Relaxed structures from a DFT study of interstitial H near the interface of HfSiO4 on Si(001)

They can include metastable forms and reference structures, such as a clean host or a free molecule. Learned potentials proposed many of the starting structures, and made any amorphous part.

A periodic cell (H5Hf19O88Si123, charge -1), relaxed in r2SCAN:
235
Lattice="10.8885 0 0 0 10.8885 0 -1.2979 0.0441 32.6726" pbc="T T T"
O 1.146 3.92 0.021
O 3.594 6.871 0.013
O 9.292 1.468 0.106
Si 4.784 5.784 0.441
Si 5.643 10.181 0.438
Si 0.216 5.213 0.458
Si 8.094 2.478 0.633
Si 7.438 8.59 0.621
Si 10.353 0.363 0.683
Si 2.236 2.896 0.733
Si 2.545 7.938 0.727
Si 6.501 1.153 1.714
Si 9.302 4.174 1.741
H 6.357 3.79 1.831
Si 6.437 6.843 1.813
Si 3.76 4.202 1.877
Si 3.839 9.538 1.86
Si 9.186 9.566 1.865
Si 1.049 1.406 2.053
Si 1.089 6.728 2.053
Si 5.426 2.923 2.849
Si 7.902 5.504 3.113
Si 10.574 8.202 3.215
Si 2.526 0.055 3.26
Si 10.58 2.849 3.283
Si 5.123 8.152 3.283
Si 7.846 10.887 3.275
Si 2.466 5.438 3.399
Si 3.923 1.514 4.49
Si 6.578 4.13 4.529
Si 1.109 9.56 4.549
Si 9.211 1.427 4.587
Si 9.206 6.844 4.562
Si 6.486 9.537 4.637
Si 1.069 4.093 4.704
Si 3.812 6.831 4.697
Si 10.616 0.045 5.904
Si 5.117 0.064 5.927
Si 2.47 2.69 5.952
Si 7.868 2.771 5.955
Si 5.206 5.437 5.958
Si 10.571 5.498 5.963
Si 2.422 8.214 5.981
Si 7.863 8.176 5.968
Si 1.078 1.375 7.322
Si 6.508 1.39 7.294
Si 3.805 4.094 7.296
Si 9.233 4.118 7.333
Si 1.054 6.845 7.317
Si 3.797 9.579 7.328
Si 9.251 9.566 7.275
Si 6.524 6.811 7.352
Si 7.879 0.025 8.636
Si 2.438 5.472 8.639
Si 2.427 0.024 8.703
Si -0.286 2.746 8.681
Si 5.167 2.754 8.66
Si 7.883 5.46 8.719
Si -0.296 8.211 8.662
Si 5.147 8.193 8.688
Si 3.82 1.405 10.025
Si 9.211 1.379 10.023
Si 1.1 4.12 10.02
Si 3.769 6.823 10.039
Si 9.249 6.856 10.041
Si 6.541 9.556 10.032
Si 6.502 4.095 10.066
Si 1.062 9.535 10.052
Si 5.181 0.043 11.38
Si 7.844 2.704 11.417
Si 2.491 2.785 11.38
Si -0.258 5.494 11.369
Si 5.135 5.475 11.405
Si 2.417 8.172 11.427
Si 7.883 8.194 11.419
Si -0.322 10.9 11.373
Si 1.1 1.383 12.627
Si 9.241 4.12 12.661
Si 3.828 9.562 12.716
Si 6.482 1.36 12.846
Si 3.825 4.125 12.826
Si 1.064 6.811 12.823
Si 6.491 6.834 12.764
Si 9.229 9.563 12.8
Si -0.233 2.76 13.926
Si 2.437 0.045 14.003
Si 7.849 5.404 14.044
Si 5.165 8.251 14.14
Si 5.147 2.749 14.243
Si 2.463 5.479 14.203
Si -0.325 8.179 14.168
Si 7.845 10.869 14.211
Si 9.316 1.454 15.294
Si 1.051 4.039 15.419
Si 9.083 6.826 15.436
Si 1.149 9.571 15.407
Si 3.661 1.382 15.509
Si 3.853 6.875 15.549
Si 6.598 4.077 15.58
Si 6.518 9.499 15.689
Si -0.131 0.202 16.611
Si -0.504 5.302 16.584
Si 5.619 5.88 16.717
Si 8.355 2.97 16.795
Si 2.734 8.528 16.824
Si 4.892 10.792 16.828
Si 2.01 2.449 16.891
Si 7.317 7.547 16.892
O 9.358 4.204 17.258
O 0.894 1.281 17.39
O 3.845 9.641 17.539
H 9.975 10.343 17.627
O 0.318 6.179 17.679
O 5.35 0.822 18.116
O 8.2 2.043 18.102
H 5.245 5.529 18.109
O 2.07 8.205 18.29
O 2.376 2.986 18.376
O 7.621 7.537 18.509
Hf 0.574 7.165 19.314
O 3.142 0.641 19.625
Si 4.774 0.998 19.611
O -0.321 0.449 19.84
O 9.905 8.561 19.776
Hf 3.188 9.412 19.885
Hf 8.83 1.719 19.955
Hf 1.507 2.093 19.975
O 9.802 5.883 20.011
O -0.125 3.259 20.147
O 4.145 7.728 20.101
O 5.081 2.443 20.241
O 7.503 0.382 20.3
O 4.323 5.04 20.261
O 1.935 6.247 20.329
O 1.264 9.216 20.345
O 8.312 3.634 20.448
Hf 8.23 7.285 20.371
Si -0.237 9.841 20.511
O 5.194 10.533 20.473
Si 9.702 4.385 20.722
Si 3.505 6.363 20.743
Si 4.23 3.613 21.019
O 2.688 3.164 21.095
O 7.593 8.986 21.277
Si 6.614 10.36 21.443
O 7.035 6.221 21.661
O 1.378 0.945 21.889
O 9.328 1.658 22.104
O 3.164 9.76 22.053
O -0.635 9.9 22.073
O 9.945 4.726 22.298
O 3.609 6.562 22.324
O 9.285 7.357 22.353
O 4.89 3.874 22.511
O 5.731 9.244 22.608
Si 2.66 0.294 22.716
O 6.908 0.571 22.652
O 3.827 1.354 22.922
Si 8.017 1.668 23.122
Si 9.649 6.03 23.226
Hf 7.338 8.001 23.202
Hf -0.187 0.39 23.32
Hf 6.538 5.034 23.342
Hf 4.121 8.192 23.323
O 7.339 3.112 23.369
O 5.727 6.965 23.904
O 2.075 7.987 24.022
O 8.239 5.897 24.061
O 1.847 10.896 24.104
Hf 4.561 2.677 24.216
O 0.036 6.178 24.181
O 8.901 0.995 24.351
O 7.835 9.143 24.661
Si 1.335 6.813 24.883
O 5.668 1.291 25.015
O -0.24 10.016 24.953
O 5.612 4.375 25.171
O 2.43 5.656 25.211
O 3.979 9.209 25.154
O 2.991 3.106 25.333
Hf 1.75 9.424 25.732
Hf 8.861 10.321 25.804
Si 2.514 4.385 26.215
O 0.952 7.674 26.199
Si 5.905 1.085 26.581
Si 4.529 9.251 26.685
O 7.446 0.686 26.916
O -1.052 1.169 26.946
O 1.057 4.277 26.941
O 5.651 8.141 27.048
O 5.071 10.708 27.083
Hf 5.7 4.412 27.234
O 1.208 10.633 27.207
O 5.595 2.481 27.294
O 3.58 4.609 27.443
O 8.981 9.164 27.401
O 3.151 9.085 27.499
O 7.624 4.698 27.736
Si 0.212 0.774 27.821
O 1.136 2.013 28.396
O 5.187 6.136 28.645
Si 5.803 7.641 28.613
Hf 8.412 1.091 28.682
Hf 0.597 4.092 28.794
O 9.568 3.191 28.889
Si 8.48 8.88 28.905
Si 8.645 4.585 28.991
O 7.388 7.669 28.984
O 3.542 0.84 29.05
O -0.925 5.595 29.063
O -0.584 0.292 29.18
O 5.252 3.806 29.532
O 7.843 10.257 29.461
Si 2.318 1.691 29.577
O 1.615 5.709 29.648
O 4.911 8.57 29.563
Hf 3.675 5.043 29.721
Hf 3.349 9.775 29.677
O 7.159 2.07 29.754
O -1.081 8.499 29.819
O 2.414 3.303 29.893
O 1.62 8.768 29.928
O 7.72 4.538 30.329
Si 6.543 3.387 30.43
Hf 0.18 7.015 30.43
O 1.588 0.661 30.602
Hf 0.198 10.098 30.75
O 3.966 5.391 31.593
O 3.851 10.231 31.555
O -0.969 6.108 31.728
H 6.583 8.199 31.938
O 6.107 3.164 31.951
O -1.036 10.802 32.039
O 0.38 8.438 32.065
H 1.664 2.248 32.32

A periodic cell (H5Hf19O88Si123, charge -1), relaxed in r2SCAN:
235
Lattice="10.8885 0 0 0 10.8885 0 -1.2979 0.0441 32.6726" pbc="T T T"
O 1.142 3.948 0.085
O 3.579 6.816 0.063
O 9.204 1.435 0.17
H 5.187 2.221 0.401
Si 5.622 10.221 0.432
Si 0.218 5.253 0.467
Si 4.809 5.769 0.45
Si 8.072 2.537 0.623
Si 10.309 0.35 0.707
Si 2.239 2.898 0.738
Si 2.555 7.931 0.743
Si 7.43 8.653 0.65
Si 6.139 1.479 1.389
Si 9.311 4.184 1.762
Si 6.437 6.874 1.809
Si 3.813 4.149 1.9
Si 3.852 9.525 1.871
Si 9.15 9.604 1.934
Si 1.024 1.412 2.046
Si 1.085 6.748 2.068
Si 7.872 5.49 3.109
Si 7.753 0.115 3.203
Si 5.164 2.708 3.17
Si 10.54 8.192 3.224
Si 2.461 10.889 3.231
Si 10.563 2.835 3.311
Si 5.129 8.158 3.308
Si 2.484 5.438 3.377
Si 6.555 4.078 4.516
Si 3.802 1.386 4.587
Si 9.19 1.384 4.582
Si 9.184 6.824 4.573
Si 1.075 9.53 4.575
Si 6.535 9.56 4.603
Si 1.073 4.099 4.688
Si 3.817 6.821 4.701
Si 10.606 0.043 5.917
Si 5.151 0.014 5.953
Si 2.436 2.706 5.99
Si 7.884 2.755 5.952
Si 5.212 5.425 5.953
Si 10.568 5.487 5.963
Si 2.421 8.197 5.988
Si 7.848 8.173 5.967
Si 1.071 1.35 7.346
Si 6.514 1.389 7.299
Si 3.818 4.088 7.307
Si 9.235 4.106 7.336
Si 1.049 6.835 7.322
Si 3.793 9.558 7.343
Si 9.248 9.551 7.277
Si 6.53 6.795 7.354
Si 7.88 0.013 8.64
Si 2.439 5.463 8.642
Si 2.436 0.014 8.722
Si -0.287 2.735 8.69
Si 5.171 2.742 8.673
Si 7.888 5.448 8.725
Si -0.297 8.203 8.667
Si 5.152 8.173 8.694
Si 3.828 1.393 10.04
Si 9.211 1.365 10.029
Si 1.104 4.108 10.025
Si 3.77 6.811 10.045
Si 9.252 6.846 10.047
Si 6.542 9.544 10.036
Si 6.509 4.084 10.073
Si 1.063 9.523 10.059
Si 5.188 0.03 11.391
Si 7.848 2.693 11.426
Si 2.494 2.775 11.388
Si -0.253 5.484 11.374
Si 5.14 5.465 11.41
Si 2.419 8.161 11.433
Si 7.887 8.185 11.424
Si -0.319 10.889 11.379
Si 1.103 1.374 12.632
Si 9.247 4.111 12.666
Si 3.83 9.551 12.723
Si 3.83 4.116 12.832
Si 1.069 6.8 12.829
Si 6.495 6.826 12.768
Si 9.233 9.552 12.805
Si 6.49 1.348 12.854
Si -0.228 2.752 13.931
Si 2.441 0.037 14.007
Si 7.855 5.397 14.047
Si 5.169 8.241 14.145
Si 5.154 2.741 14.246
Si 2.469 5.47 14.209
Si -0.32 8.17 14.172
Si 7.853 10.859 14.218
Si 9.322 1.445 15.301
Si 1.056 4.031 15.423
Si 9.089 6.818 15.44
Si 1.154 9.563 15.411
Si 3.667 1.374 15.511
Si 6.605 4.07 15.582
Si 3.859 6.866 15.555
Si 6.523 9.49 15.691
Si -0.124 0.194 16.617
Si -0.497 5.296 16.589
Si 5.627 5.871 16.721
Si 8.361 2.963 16.799
Si 2.74 8.521 16.827
Si 4.899 10.785 16.828
Si 2.017 2.442 16.893
Si 7.323 7.54 16.894
O 9.364 4.198 17.261
O 0.903 1.274 17.393
O 3.851 9.635 17.539
H 9.984 10.336 17.634
O 0.326 6.174 17.681
O 5.359 0.815 18.114
O 8.206 2.038 18.106
H 5.255 5.519 18.114
O 2.076 8.202 18.292
O 2.384 2.982 18.376
O 7.628 7.534 18.511
Hf 0.581 7.162 19.317
O 3.151 0.638 19.623
Si 4.784 0.995 19.609
O -0.313 0.447 19.842
O 9.914 8.56 19.777
Hf 3.195 9.41 19.889
Hf 8.839 1.718 19.959
Hf 1.515 2.09 19.977
O 9.81 5.881 20.012
O -0.116 3.257 20.148
O 4.153 7.726 20.099
O 5.09 2.442 20.232
O 7.511 0.381 20.302
O 4.33 5.04 20.254
O 1.942 6.246 20.333
O 1.272 9.214 20.347
O 8.32 3.633 20.45
Hf 8.24 7.285 20.372
Si -0.229 9.839 20.514
O 5.203 10.532 20.474
Si 9.711 4.383 20.723
Si 3.514 6.363 20.743
Si 4.24 3.612 21.011
O 2.699 3.162 21.094
O 7.604 8.986 21.278
Si 6.623 10.359 21.446
O 7.044 6.222 21.66
O 1.388 0.943 21.888
O 9.338 1.657 22.107
O 3.172 9.757 22.053
O -0.625 9.899 22.075
O 9.955 4.724 22.298
O 3.622 6.56 22.323
O 9.297 7.356 22.352
O 4.905 3.874 22.5
O 5.742 9.244 22.608
Si 2.669 0.292 22.716
O 6.918 0.57 22.654
O 3.84 1.349 22.915
Si 8.026 1.667 23.125
Si 9.662 6.029 23.225
Hf 7.35 8.002 23.204
Hf -0.178 0.389 23.323
Hf 6.55 5.035 23.338
Hf 4.133 8.192 23.323
O 7.348 3.111 23.369
O 5.739 6.966 23.904
O 2.088 7.99 24.022
O 8.251 5.897 24.059
O 1.856 10.898 24.105
Hf 4.576 2.677 24.203
O 0.051 6.176 24.177
O 8.911 0.994 24.355
O 7.85 9.14 24.665
Si 1.349 6.813 24.88
O 5.686 1.3 25.011
O -0.23 10.017 24.955
O 3.99 9.223 25.144
O 5.618 4.379 25.16
O 2.45 5.66 25.204
O 3.007 3.106 25.318
Hf 1.757 9.425 25.734
Hf 8.873 10.318 25.81
Si 2.535 4.384 26.203
O 0.961 7.672 26.196
Si 5.917 1.095 26.577
Si 4.536 9.268 26.676
O 7.453 0.677 26.913
O 1.076 4.271 26.921
O -1.041 1.171 26.951
O 5.667 8.168 27.039
O 5.058 10.732 27.076
Hf 5.72 4.426 27.22
O 1.211 10.631 27.215
O 5.633 2.493 27.295
O 3.596 4.602 27.435
O 8.996 9.171 27.414
O 3.155 9.083 27.483
O 7.655 4.736 27.672
Si 0.221 0.777 27.831
O 1.148 2.014 28.406
O 5.193 6.148 28.618
Si 5.806 7.653 28.6
Hf 8.42 1.103 28.676
O 9.597 3.237 28.843
Hf 0.627 4.104 28.776
Si 8.686 4.638 28.92
Si 8.477 8.896 28.915
O -0.883 5.642 29.011
O 7.387 7.683 28.983
O 3.543 0.826 29.077
O -0.584 0.306 29.19
O 5.295 3.834 29.512
O 4.902 8.569 29.55
O 7.832 10.277 29.453
Si 2.324 1.69 29.596
O 1.643 5.72 29.641
Hf 3.695 5.043 29.718
Hf 3.327 9.755 29.671
O 7.219 2.119 29.772
O -1.1 8.518 29.849
O 2.438 3.306 29.89
O 1.579 8.765 29.897
O 7.764 4.622 30.256
Si 6.608 3.463 30.399
Hf 0.196 7.034 30.406
O 1.576 0.667 30.618
Hf 0.18 10.111 30.778
O 3.975 5.396 31.593
O 3.785 10.136 31.561
O -0.937 6.115 31.719
O 6.22 3.32 31.934
H 6.558 8.274 31.957
O -1.086 10.812 32.043
O 0.417 8.449 32.071
H 1.576 2.263 32.271

A periodic cell (H5Hf19O88Si123, charge -1), relaxed in r2SCAN:
235
Lattice="10.8885 0 0 0 10.8885 0 -1.2979 0.0441 32.6726" pbc="T T T"
O 9.24 1.428 0.144
O 1.192 3.94 0.091
O 3.651 6.698 0.116
Si 0.239 5.229 0.466
Si 5.024 5.605 0.455
Si 5.62 10.25 0.472
Si 8.072 2.503 0.591
H 6.115 4.512 0.619
Si 10.341 0.347 0.699
Si 2.643 7.828 0.715
Si 7.405 8.644 0.678
Si 2.295 2.933 0.808
Si 9.277 4.2 1.704
Si 6.449 1.272 1.764
Si 6.386 6.908 1.871
Si 3.828 9.518 1.858
Si 9.164 9.591 1.905
Si 1.029 1.429 2.046
Si 3.802 4.24 1.983
Si 1.094 6.748 2.056
Si 7.859 5.516 3.092
Si 5.144 2.716 3.155
Si 10.542 8.187 3.224
Si 2.447 10.888 3.225
Si 7.82 0.054 3.287
Si 10.543 2.865 3.273
Si 5.105 8.203 3.335
Si 2.434 5.452 3.438
Si 6.539 4.101 4.498
Si 3.785 1.395 4.58
Si 9.197 1.449 4.603
Si 9.172 6.826 4.571
Si 1.06 9.539 4.576
Si 1.02 4.115 4.71
Si 3.783 6.856 4.717
Si 6.475 9.574 4.658
Si 10.588 0.051 5.917
Si 5.19 5.446 5.942
Si 5.117 0.056 5.989
Si 2.412 2.72 5.98
Si 7.85 2.79 5.962
Si 10.535 5.505 5.989
Si 2.396 8.22 6.01
Si 7.845 8.186 5.97
Si 1.049 1.37 7.343
Si 6.495 1.419 7.319
Si 3.795 4.107 7.298
Si 6.505 6.815 7.349
Si 1.027 6.851 7.335
Si 9.23 9.569 7.286
Si 9.203 4.131 7.355
Si 3.763 9.58 7.362
Si 7.86 0.031 8.646
Si 2.421 5.478 8.645
Si 2.405 0.034 8.731
Si -0.311 2.754 8.692
Si 5.145 2.77 8.679
Si 7.858 5.475 8.735
Si -0.317 8.22 8.678
Si 5.13 8.191 8.698
Si 3.802 1.415 10.041
Si 9.193 1.381 10.033
Si 1.084 4.124 10.027
Si 3.75 6.826 10.048
Si 6.521 9.56 10.039
Si 6.482 4.108 10.081
Si 9.229 6.865 10.055
Si 1.04 9.539 10.069
Si -0.34 0.017 11.386
Si 5.164 0.048 11.388
Si 7.827 2.712 11.424
Si 2.472 2.793 11.393
Si -0.274 5.5 11.375
Si 5.116 5.484 11.419
Si 2.4 8.175 11.436
Si 7.865 8.202 11.43
Si 1.084 1.388 12.636
Si 9.228 4.124 12.666
Si 3.812 9.565 12.722
Si 3.809 4.131 12.837
Si 1.05 6.813 12.83
Si 6.476 6.84 12.773
Si 9.212 9.568 12.809
Si 6.469 1.364 12.852
Si -0.247 2.766 13.933
Si 2.422 0.049 14.008
Si 7.836 5.407 14.049
Si 5.151 8.255 14.145
Si 5.135 2.755 14.247
Si 2.448 5.484 14.212
Si -0.339 8.183 14.171
Si 7.832 10.875 14.217
Si 9.303 1.459 15.3
Si 1.039 4.04 15.426
Si 9.074 6.828 15.437
Si 1.136 9.572 15.409
Si 3.652 1.383 15.509
Si 6.588 4.08 15.585
Si 3.841 6.878 15.553
Si 6.509 9.5 15.688
Si -0.144 0.203 16.613
Si -0.513 5.308 16.588
Si 5.609 5.885 16.719
Si 8.346 2.974 16.804
Si 2.724 8.532 16.824
Si 4.886 10.792 16.822
Si 2.002 2.448 16.892
Si 7.309 7.55 16.89
O 9.345 4.213 17.261
O 0.885 1.281 17.383
O 3.839 9.643 17.528
H 9.961 10.346 17.628
O 0.316 6.187 17.672
O 5.354 0.818 18.107
O 8.201 2.045 18.107
H 5.235 5.534 18.111
O 2.064 8.21 18.287
O 2.376 2.98 18.374
O 7.621 7.539 18.502
Hf 0.579 7.162 19.317
O 3.15 0.635 19.618
Si 4.782 0.992 19.605
O -0.309 0.444 19.839
O 9.912 8.56 19.769
Hf 3.194 9.408 19.894
Hf 8.841 1.715 19.96
Hf 1.516 2.088 19.983
O 9.809 5.877 20.003
O -0.116 3.255 20.143
O 4.155 7.722 20.07
O 5.091 2.439 20.225
O 4.334 5.034 20.244
O 7.513 0.378 20.294
O 1.947 6.242 20.319
Hf 8.236 7.281 20.365
O 1.27 9.205 20.351
O 8.322 3.631 20.451
Si -0.23 9.836 20.512
O 5.205 10.53 20.467
Si 9.712 4.382 20.719
Si 3.52 6.361 20.725
Si 4.243 3.609 21.008
O 2.701 3.163 21.092
O 7.603 8.982 21.268
Si 6.626 10.355 21.439
O 7.043 6.221 21.647
O 1.396 0.937 21.884
O 3.178 9.751 22.045
O 9.346 1.652 22.103
O -0.626 9.896 22.072
O 9.963 4.724 22.292
O 3.634 6.565 22.304
O 9.296 7.353 22.336
O 4.913 3.866 22.493
O 6.931 0.56 22.648
O 5.743 9.24 22.602
Si 2.681 0.288 22.711
O 3.856 1.341 22.899
Si 8.037 1.656 23.124
Si 9.661 6.03 23.215
Hf 7.352 7.995 23.195
Hf -0.166 0.379 23.324
Hf 6.552 5.024 23.331
Hf 4.141 8.184 23.323
O 7.354 3.099 23.365
O 5.742 6.959 23.898
O 8.251 5.895 24.047
O 2.098 7.982 24.01
O 1.87 10.889 24.099
Hf 4.6 2.658 24.2
O 0.041 6.194 24.173
O 8.924 0.981 24.352
O 7.862 9.126 24.656
Si 1.355 6.806 24.867
O -0.215 9.999 24.947
O 5.706 1.263 24.991
O 5.63 4.372 25.137
O 2.436 5.63 25.159
O 4.001 9.211 25.152
O 3.014 3.083 25.289
Hf 1.784 9.412 25.73
Hf 8.889 10.298 25.804
Si 2.531 4.363 26.168
O 0.991 7.658 26.194
Si 5.93 1.081 26.563
Si 4.557 9.267 26.683
O 7.463 0.651 26.909
O 1.076 4.241 26.897
O -1.022 1.137 26.952
O 5.719 8.198 27.035
O 5.048 10.743 27.083
O 5.62 2.488 27.244
Hf 5.721 4.419 27.21
O 1.257 10.643 27.183
O 3.6 4.609 27.38
O 9.029 9.153 27.407
O 3.186 9.065 27.502
O 7.647 4.692 27.711
Si 0.249 0.753 27.827
O 1.147 2.002 28.413
O 5.212 6.16 28.564
Si 5.852 7.653 28.587
Hf 8.448 1.062 28.665
Hf 0.613 4.088 28.756
O 9.585 3.174 28.867
Si 8.524 8.865 28.912
Si 8.661 4.566 28.969
O 7.434 7.651 28.974
O 3.525 0.843 29.104
O -0.917 5.58 29.05
O -0.54 0.25 29.183
O 5.265 3.823 29.463
O 7.877 10.238 29.464
Si 2.307 1.709 29.626
O 1.613 5.729 29.573
O 4.973 8.58 29.554
O 7.157 2.057 29.666
Hf 3.679 5.088 29.651
Hf 3.405 9.771 29.684
O -1.044 8.486 29.835
O 2.412 3.33 29.89
O 1.66 8.82 29.911
O 7.73 4.507 30.304
Si 6.54 3.367 30.357
Hf 0.205 6.996 30.427
O 1.553 0.732 30.683
Hf 0.24 10.098 30.785
O 3.959 5.576 31.44
O 3.859 10.249 31.578
O -0.952 6.087 31.719
O 6.107 3.073 31.864
H 6.531 8.268 31.985
O 0.487 8.382 32.054
O -1.054 10.743 32.068
H 1.746 2.286 32.409

A periodic cell (H5Hf19O88Si123, net moment 1 μB), relaxed in r2SCAN:
235
Lattice="10.8885 0 0 0 10.8885 0 -1.2979 0.0441 32.6726" pbc="T T T"
O 1.193 3.951 0.087
O 3.592 6.806 0.083
O 9.247 1.445 0.154
Si 4.822 5.757 0.441
Si 5.636 10.153 0.423
H 5.298 1.996 0.481
Si 0.246 5.245 0.451
Si 8.112 2.534 0.618
Si 7.45 8.598 0.618
Si 10.346 0.354 0.687
Si 2.271 2.889 0.749
Si 2.553 7.924 0.724
Si 6.27 1.374 1.512
Si 9.333 4.195 1.745
Si 6.447 6.852 1.806
Si 3.836 4.147 1.921
Si 3.841 9.521 1.857
Si 9.171 9.581 1.873
Si 1.038 1.413 2.047
Si 1.091 6.745 2.059
Si 7.886 5.484 3.105
Si 2.47 0.003 3.23
Si 5.182 2.704 3.2
Si 10.547 8.19 3.227
Si 7.837 0.027 3.271
Si 10.579 2.851 3.293
Si 5.118 8.144 3.283
Si 2.489 5.439 3.381
Si 6.564 4.094 4.526
Si 3.795 1.39 4.596
Si 9.203 1.433 4.589
Si 9.183 6.829 4.57
Si 1.077 9.536 4.57
Si 6.482 9.546 4.614
Si 1.072 4.111 4.69
Si 3.811 6.829 4.7
Si 10.601 0.041 5.912
Si 5.135 0.028 5.97
Si 2.432 2.72 5.993
Si 7.876 2.772 5.969
Si 5.207 5.438 5.954
Si 10.567 5.497 5.966
Si 2.416 8.204 5.99
Si 7.855 8.183 5.963
Si 1.06 1.365 7.341
Si 6.511 1.396 7.309
Si 3.814 4.1 7.309
Si 9.235 4.121 7.343
Si 1.046 6.843 7.325
Si 9.243 9.562 7.281
Si 6.521 6.813 7.351
Si 3.78 9.563 7.35
Si 7.876 0.021 8.646
Si 2.435 5.473 8.646
Si 2.421 0.023 8.72
Si -0.293 2.747 8.694
Si 5.165 2.752 8.675
Si 7.883 5.466 8.722
Si -0.301 8.211 8.669
Si 5.144 8.184 8.699
Si 3.816 1.404 10.037
Si 9.207 1.376 10.032
Si 1.099 4.118 10.028
Si 3.763 6.82 10.049
Si 9.246 6.857 10.049
Si 6.535 9.554 10.039
Si 6.502 4.098 10.07
Si 1.055 9.533 10.062
Si 5.177 0.041 11.388
Si 7.841 2.706 11.423
Si 2.487 2.785 11.39
Si -0.26 5.494 11.374
Si 5.133 5.475 11.412
Si 2.412 8.171 11.435
Si 7.88 8.194 11.426
Si -0.326 10.899 11.382
Si 1.097 1.383 12.634
Si 9.24 4.12 12.666
Si 3.823 9.561 12.722
Si 3.823 4.125 12.833
Si 1.061 6.809 12.829
Si 6.488 6.834 12.769
Si 9.225 9.562 12.806
Si 6.48 1.36 12.85
Si -0.236 2.761 13.931
Si 2.434 0.045 14.008
Si 7.847 5.404 14.047
Si 5.162 8.249 14.144
Si 5.146 2.75 14.246
Si 2.461 5.479 14.208
Si -0.328 8.178 14.171
Si 7.842 10.869 14.214
Si 9.312 1.454 15.297
Si 1.048 4.04 15.422
Si 9.081 6.826 15.437
Si 1.145 9.569 15.408
Si 3.661 1.382 15.509
Si 6.597 4.078 15.582
Si 3.851 6.875 15.553
Si 6.516 9.498 15.688
Si -0.136 0.2 16.612
Si -0.504 5.306 16.588
Si 5.618 5.88 16.719
Si 8.353 2.971 16.8
Si 2.731 8.53 16.826
Si 4.892 10.792 16.826
Si 2.008 2.448 16.891
Si 7.316 7.548 16.892
O 9.356 4.207 17.256
O 0.893 1.279 17.379
O 3.844 9.642 17.528
H 9.972 10.342 17.627
O 0.319 6.186 17.675
O 5.354 0.82 18.111
O 8.2 2.043 18.103
H 5.243 5.526 18.11
O 2.067 8.211 18.288
O 2.375 2.986 18.372
O 7.623 7.541 18.505
Hf 0.576 7.168 19.317
O 3.145 0.643 19.62
Si 4.778 0.999 19.608
O -0.318 0.452 19.84
O 9.907 8.565 19.774
Hf 3.189 9.416 19.894
Hf 8.833 1.723 19.958
Hf 1.511 2.098 19.981
O 9.805 5.886 20.008
O -0.122 3.262 20.146
O 4.149 7.732 20.088
O 5.086 2.447 20.229
O 4.328 5.045 20.247
O 7.505 0.386 20.302
O 1.939 6.25 20.325
O 1.264 9.215 20.348
Hf 8.236 7.291 20.368
O 8.315 3.638 20.45
Si -0.236 9.844 20.512
O 5.197 10.537 20.473
Si 9.706 4.388 20.722
Si 3.511 6.368 20.734
Si 4.237 3.619 21.006
O 2.696 3.169 21.093
O 7.596 8.989 21.276
Si 6.617 10.362 21.443
O 7.04 6.226 21.657
O 1.384 0.948 21.888
O 9.331 1.662 22.107
O 3.166 9.758 22.052
O -0.632 9.906 22.074
O 9.952 4.73 22.297
O 3.619 6.568 22.315
O 9.292 7.36 22.35
O 4.901 3.881 22.496
O 5.734 9.245 22.608
Si 2.665 0.294 22.714
O 6.912 0.569 22.655
O 3.838 1.349 22.913
Si 8.018 1.668 23.124
Si 9.658 6.034 23.224
Hf 7.344 8.004 23.2
Hf -0.183 0.397 23.317
Hf 6.548 5.04 23.327
Hf 4.129 8.191 23.322
O 7.332 3.109 23.371
O 5.734 6.965 23.902
O 2.08 7.992 24.02
O 8.246 5.899 24.056
O 1.853 10.901 24.103
Hf 4.581 2.675 24.192
O 0.044 6.179 24.183
O 8.905 0.995 24.353
O 7.841 9.139 24.666
Si 1.345 6.814 24.88
O 5.683 1.298 25.014
O -0.231 10.02 24.955
O 5.62 4.381 25.162
O 2.448 5.662 25.207
O 3.978 9.216 25.156
O 3.018 3.108 25.319
Hf 1.747 9.428 25.722
Hf 8.867 10.319 25.798
Si 2.537 4.383 26.198
O 0.966 7.674 26.2
Si 5.916 1.094 26.577
Si 4.538 9.265 26.68
O 7.453 0.677 26.915
O -1.042 1.173 26.949
O 1.076 4.266 26.919
O 5.666 8.162 27.048
O 5.065 10.727 27.081
Hf 5.72 4.422 27.204
O 1.214 10.62 27.224
O 5.634 2.491 27.302
O 3.594 4.601 27.441
O 8.992 9.175 27.408
O 3.168 9.085 27.51
O 7.647 4.725 27.692
Si 0.221 0.773 27.822
O 1.149 2.009 28.399
O 5.198 6.139 28.628
Si 5.81 7.646 28.606
Hf 8.419 1.099 28.671
Hf 0.622 4.094 28.768
O 9.591 3.224 28.857
Si 8.675 4.622 28.938
Si 8.478 8.894 28.905
O -0.893 5.63 29.022
O 7.392 7.678 28.989
O 3.55 0.827 29.072
O -0.582 0.305 29.187
O 5.28 3.817 29.531
O 7.841 10.272 29.461
Si 2.326 1.687 29.584
O 1.639 5.714 29.634
O 4.912 8.558 29.57
Hf 3.342 9.753 29.643
Hf 3.696 5.037 29.699
O 7.211 2.098 29.783
O -1.089 8.513 29.83
O 2.432 3.301 29.891
O 1.599 8.761 29.901
O 7.755 4.595 30.281
Si 6.593 3.437 30.406
Hf 0.19 7.02 30.379
O 1.584 0.663 30.614
Hf 0.197 10.101 30.747
O 3.977 5.379 31.592
O 3.825 10.17 31.557
O -0.935 6.103 31.71
O 6.189 3.273 31.946
H 6.591 8.222 31.931
O -1.049 10.794 32.045
O 0.42 8.429 32.055
H 1.643 2.239 32.308
